Calculated properties

With transition-state theory on ωB97M-V//r2SCAN+rVV10, we obtain for the reaction O-H* + TaCl5 → O-TaCl4* + HCl (first ligand exchange) on α-cristobalite SiO2(101) with 4.9 single silanols per nm² (1.63 nm² cell) (remark: r2SCAN+rVV10 missed its lab check on barriers; the products lie above the transition state) a base-10 logarithm of the rate constant (s⁻¹) at 100 °C, with the adsorbed state as the initial state of 6.5, a base-10 logarithm of the rate constant (s⁻¹) at 200 °C, with the adsorbed state as the initial state of 7.8, a base-10 logarithm of the rate constant (s⁻¹) at 300 °C, with the adsorbed state as the initial state of 8.6 and a base-10 logarithm of the rate constant (s⁻¹) at 400 °C, with the adsorbed state as the initial state of 9.1.

Calculations on the reaction Si-H* + TiCl4 → Si-TiCl3* + HCl (ligand exchange on a hydrogen-ended surface) on Si0.5Ge0.5(100)-(2×1), with one H on each dimer atom (1.22 nm² cell) with transition-state theory on HSE06-D3(BJ)//r2SCAN+rVV10 (remark: not checked against measurements; one random arrangement of the alloy) yield a base-10 logarithm of the rate constant (s⁻¹) at 300 °C, with the adsorbed state as the initial state of 0.7 and a base-10 logarithm of the rate constant (s⁻¹) at 400 °C, with the adsorbed state as the initial state of 2.6.

Calculations on the reaction CH3* + H* → CH2* + H2(g) (elimination from an adsorbed fragment; the group's H leaves with the other site's H, and its C atom bonds to that site) at two neighbouring top atoms (Si-CH3 and Si-H) on otherwise H-terminated 4H-SiC(0001) (0.98 nm² surface cell) with transition-state theory on HSE06-D3(BJ)//r2SCAN+rVV10 with a CCSD(T) cluster correction (remark: not checked against measurements) yield a log₁₀(k/s⁻¹) for barrier crossing at 1100 °C of -1.3, a log₁₀(k/s⁻¹) for barrier crossing at 1350 °C of 0.9 and a log₁₀(k/s⁻¹) for barrier crossing at 1600 °C of 2.6.

Calculations on the etch step (*Si)2SiF2 + HF(g) + H2O(g) → (*Si)SiF3 + *SiH + H2O(g) (HF breaking the Si-Si back bond, with H2O as the proton's relay; once the site has reacted with 1 HF) on Si(100)-(2×1):H with one H on each dimer atom (surface unit cell of 1.18 nm²) with transition-state theory on r2SCAN+rVV10 (remark: this method missed its lab check on barriers) yield a base-10 logarithm of the forward rate constant in s⁻¹ at 25 °C, with the adsorbed state as the initial state of -7.9, a base-10 logarithm of the forward rate constant in s⁻¹ at 250 °C, with the adsorbed state as the initial state of 0.1 and a base-10 logarithm of the forward rate constant in s⁻¹ at 600 °C, with the adsorbed state as the initial state of 4.4.

With transition-state theory on RPBE//r2SCAN+rVV10, we obtain for the reaction O-H* + O-Hf(C5H5)(NMe2)2* → (O)2Hf(C5H5)(NMe2)* + HNMe2 (later ligand exchange; following O-H* + HfCp(NMe2)3 → O-Hf(C5H5)(NMe2)2* + HNMe2; the grafted Hf is bonded to two O of the surface) on hydroxylated monoclinic HfO2(-111), with 2.3 terminal OH and 2.3 bridging OH per nm² (1.31 nm² cell) (remark: r2SCAN+rVV10 missed its lab check on barriers; a higher saddle may lie on the way) a log10 of the rate constant in s⁻¹ at 100 °C of 10.2, a log10 of the rate constant in s⁻¹ at 200 °C of 10.9, a log10 of the rate constant in s⁻¹ at 300 °C of 11.4 and a log10 of the rate constant in s⁻¹ at 400 °C of 11.7.

With transition-state theory on r2SCAN+rVV10, we obtain for the ligand transfer F* + GaCl3 → Cl* + GaFCl2, which hands Cl to the added Al atom (originally bonded to 5 F) on α-AlF$_{3}$ (01$\bar{1}$2) surface with one additional AlF$_{3}$ unit on it (surface unit cell of 1.92 nm²) (remark: this method missed its lab check on barriers; a higher saddle may lie on the way; a lower path may exist; the barrier may be largely the molecule's release from another site; the products lie above the transition state) a base-10 logarithm of the forward rate constant in s⁻¹ at 150 °C, with the adsorbed state as the initial state of -10.9, a base-10 logarithm of the forward rate constant in s⁻¹ at 250 °C, with the adsorbed state as the initial state of -6.2 and a base-10 logarithm of the forward rate constant in s⁻¹ at 350 °C, with the adsorbed state as the initial state of -3.0.

With transition-state theory on HSE06-D3(BJ)//r2SCAN+rVV10 with a ωB97M-V cluster correction, we obtain for the etch step (*Ge)(*GeH)2GeF + HF(g) + HF(g) → (*Ge)(*GeH)GeF2 + *GeH2 + HF(g) (HF breaking the Ge-Ge chain bond, with a second HF as the proton's relay) on (110)-oriented germanium in which every top surface atom carries one H atom (1.36 nm² supercell) (remark: r2SCAN+rVV10 missed its lab check on barriers) a log10 of the forward rate constant (s⁻¹) at 25 °C, starting from the adsorbed reactant of -28.9, a log10 of the forward rate constant (s⁻¹) at 250 °C, starting from the adsorbed reactant of -11.2 and a log10 of the forward rate constant (s⁻¹) at 600 °C, starting from the adsorbed reactant of -1.8.

With transition-state theory on r2SCAN+rVV10, we obtain for the reaction Me* + H* → CH4 (ligand's removal by adsorbed hydrogen; following CH4 → Me* + H*) on bare Rh(111) facet (surface cell area 0.99 nm²) (remark: not checked against measurements; r2SCAN+rVV10's magnetism here may be an artefact; the reference surface isn't in its lowest form) a log10 of the rate constant in s⁻¹ at 100 °C of 5.3, a log10 of the rate constant in s⁻¹ at 200 °C of 7.3, a log10 of the rate constant in s⁻¹ at 300 °C of 8.6 and a log10 of the rate constant in s⁻¹ at 400 °C of 9.5.

Calculations on the reaction CH3* + H* → CH4(g) (recombinative desorption) at two neighbouring top atoms (Ga-CH3 and Ga-H) on otherwise H-terminated GaN(0001) under +1.5% in-plane strain (75% H coverage of the top-layer atoms, lateral cell area 1.08 nm²) with transition-state theory on RPBE//r2SCAN+rVV10 (remark: r2SCAN+rVV10 missed its lab check on barriers) yield a log10 of the rate constant in s⁻¹ at 700 °C of 0.9, a log10 of the rate constant in s⁻¹ at 900 °C of 3.0 and a log10 of the rate constant in s⁻¹ at 1100 °C of 4.4.

Calculations on the reaction O-ZnEt* + H2O → O-Zn(OH)* + C2H6 (co-reactant's ligand exchange; following O-H* + ZnEt2 → O-ZnEt* + C2H6; the grafted Zn is bonded to two O of the surface) on amorphous InGaZnO$_{4}$ surface bearing 6.9 OH groups per nm² (surface cell area 1.16 nm²) with transition-state theory on rev-vdW-DF2//r2SCAN+rVV10 (remark: r2SCAN+rVV10 missed its lab check on barriers; one patch of a glass that a learned potential made; the barrier may be largely the molecule's release from another site) yield a base-10 logarithm of the rate constant (s⁻¹) at 300 °C, with the adsorbed state as the initial state of 0.4 and a base-10 logarithm of the rate constant (s⁻¹) at 400 °C, with the adsorbed state as the initial state of 2.1.

Calculations on the reaction H* + H* → H2(g) (recombinative desorption) at two neighbouring top atoms (Ga-H and Ga-H) on H-covered GaN(0001), with one Si atom in the nearest like top site that isn't bonded to the site (75% H coverage of the top-layer atoms, lateral cell area 1.05 nm²) with transition-state theory on r2SCAN+rVV10 (remark: this method missed its lab check on barriers; the products lie above the transition state) yield a log10 of the rate constant in s⁻¹ at 700 °C of 2.7, a log10 of the rate constant in s⁻¹ at 900 °C of 4.6 and a log10 of the rate constant in s⁻¹ at 1100 °C of 5.9.

Calculations on the etch step (*N)2SiF2 + HF(g) + MeOH(g) → (*N)SiF3 + *NH + CH3OH(g) (HF breaking the Si-N back bond, with MeOH as the proton's relay; once the site has reacted with 1 HF; the site also has a dative bond to *NH2) on β-Si$_{3}$N$_{4}$(0001) with NH$_{2}$ and NH coverages of 6.0 and 6.0 nm⁻² (1.50 nm² supercell) with transition-state theory on RPBE//r2SCAN+rVV10 (remark: r2SCAN+rVV10 missed its lab check on barriers; a lower adsorbed state, with the proton already passed, may exist; a lower path may exist) yield a log10 of the forward rate constant (s⁻¹) at 25 °C, starting from the adsorbed reactant of -18.5, a log10 of the forward rate constant (s⁻¹) at 250 °C, starting from the adsorbed reactant of -5.6 and a log10 of the forward rate constant (s⁻¹) at 600 °C, starting from the adsorbed reactant of 1.3.

With transition-state theory on r2SCAN+rVV10, we obtain for the reaction WF4* → WF3* + F* (further dissociation; following WF6 → WF5* + F* and then WF5* → WF4* + F*; the grafted W is bonded to four Mo of the surface) on bare Mo(110) (1.12 nm² cell) (remark: not checked against measurements) a log10 of the rate constant in s⁻¹ at 100 °C of 3.6, a log10 of the rate constant in s⁻¹ at 200 °C of 5.5, a log10 of the rate constant in s⁻¹ at 300 °C of 6.8 and a log10 of the rate constant in s⁻¹ at 400 °C of 7.6.

Calculations on the reaction H* + H* → H2(g) (recombinative desorption) at neighbouring atoms of two dimers in one row (Si-H and Si-H) on otherwise clean Si(001)-2×1 with one Sb atom substituted at the nearest equivalent top-layer site that is not bonded to the site (surface cell area 2.36 nm²) with transition-state theory on r2SCAN+rVV10 (remark: this method missed its lab check on barriers; a bare dimer is flat rather than buckled in some state) yield a log10 of the rate constant in s⁻¹ at 400 °C of -2.7, a log10 of the rate constant in s⁻¹ at 600 °C of 1.2, a log10 of the rate constant in s⁻¹ at 800 °C of 3.6 and a log10 of the rate constant in s⁻¹ at 1000 °C of 5.3.

Calculations on the reaction Cl* + H* → HCl(g) (recombinative desorption) at neighbouring atoms of two dimers in one row (Si-Cl and Sn-H) on otherwise adsorbate-free Si(001)-(2×1) (surface cell area 2.36 nm²) with transition-state theory on HSE06-D3(BJ)//r2SCAN+rVV10 (remark: r2SCAN+rVV10 missed its lab check on barriers; a state with two lone dangling bonds may have a lower, spin-polarized form; the saddle may be that of another motion) yield a log10 of the rate constant in s⁻¹ at 400 °C of 0.8, a log10 of the rate constant in s⁻¹ at 600 °C of 3.8, a log10 of the rate constant in s⁻¹ at 800 °C of 5.7 and a log10 of the rate constant in s⁻¹ at 1000 °C of 7.0.

Calculations on the reaction Mg (adatom) + Al (top layer) → Mg (top layer) + Al (adatom) (an adatom's exchange into the top layer) on clean AlAs(110) (1.36 nm² cell) with transition-state theory on HSE06-D3(BJ)//r2SCAN+rVV10 (remark: not checked against measurements; its electronic state is in doubt) yield a log10 of the rate constant in s⁻¹ at 400 °C of 0.0, a log10 of the rate constant in s⁻¹ at 550 °C of 2.3 and a log10 of the rate constant in s⁻¹ at 700 °C of 3.9.

Calculations on the reaction SiH3CH3(g) → SiH2CH3* + H* (dissociative adsorption) at the two atoms of one dimer (bare Si and bare Si) on clean Si(001)-(2×1) with one P substituted at the closest like top-layer site that is not bonded to the reaction site (surface cell area 2.36 nm²) with transition-state theory on r2SCAN+rVV10 (remark: this method missed its lab check on barriers) yield a base-10 logarithm of the rate constant (s⁻¹) at 800 °C, with the adsorbed state as the initial state of 10.6 and a base-10 logarithm of the rate constant (s⁻¹) at 1000 °C, with the adsorbed state as the initial state of 10.8.

Calculations on the ligand transfer Cl* + H(Me2amd) → Me2amd* + HCl (Me2amd = N,N'-dimethylacetamidinate), which hands Me2amd to a top Cu atom (originally bonded to 3 Cl) on CuCl(110) (1.60 nm² cell) with transition-state theory on RPBE//r2SCAN+rVV10 (remark: r2SCAN+rVV10 missed its lab check on barriers; a higher saddle may lie on the way; the products lie above the transition state; the whole slab distorted, so it may not be the real surface) yield a base-10 logarithm of the forward rate constant in s⁻¹ at 150 °C, with the adsorbed state as the initial state of -5.7, a base-10 logarithm of the forward rate constant in s⁻¹ at 250 °C, with the adsorbed state as the initial state of -2.3 and a base-10 logarithm of the forward rate constant in s⁻¹ at 350 °C, with the adsorbed state as the initial state of 0.0.

With transition-state theory on ωB97M-V//r2SCAN+rVV10, we obtain for the reaction AsH2C(CH3)3(g) → AsHC(CH3)3* + H* (dissociative adsorption; AsHC(CH3)3 goes to the Ga atom and H to the As atom) at a threefold atom at the trench's edge and the dimer atom that it bears (bare Ga and bare As) on bare GaAs(001)-β2(2×4) (surface cell area 2.55 nm²) (remark: r2SCAN+rVV10 missed its lab check on barriers) a base-10 logarithm of the rate constant (s⁻¹) at 400 °C, with the adsorbed state as the initial state of 2.6, a base-10 logarithm of the rate constant (s⁻¹) at 550 °C, with the adsorbed state as the initial state of 4.5 and a base-10 logarithm of the rate constant (s⁻¹) at 700 °C, with the adsorbed state as the initial state of 5.8.

With transition-state theory on r2SCAN+rVV10, we obtain for the reaction PH3(g) → PH2* + H* (dissociative adsorption) at the two atoms of one dimer (bare Si and bare Si) on clean Si0.25Ge0.75(001)-2×1, strained to the lattice of Si (−3.0%) (2.36 nm² cell) (remark: this method missed its lab check on barriers; one random arrangement of the alloy) a base-10 logarithm of the rate constant (s⁻¹) at 300 °C, with the adsorbed state as the initial state of 6.9, a base-10 logarithm of the rate constant (s⁻¹) at 400 °C, with the adsorbed state as the initial state of 7.7 and a base-10 logarithm of the rate constant (s⁻¹) at 500 °C, with the adsorbed state as the initial state of 8.3.

With transition-state theory on RPBE//r2SCAN+rVV10, we obtain for the reaction Te (adatom) + P (top layer) → Te (top layer) + P (adatom) (an adatom's exchange into the top layer) on bare InP(110) surface (surface cell area 1.47 nm²) (remark: not checked against measurements; a lower path may exist) a log10 of the rate constant in s⁻¹ at 400 °C of 1.4, a log10 of the rate constant in s⁻¹ at 550 °C of 3.5 and a log10 of the rate constant in s⁻¹ at 700 °C of 4.9.